Calculations on Li2ReBr4Cl2 [P-1] with r2SCAN+rVV10 (remark: not the ground state) yield a V/N of 24.2 Å^3/atom.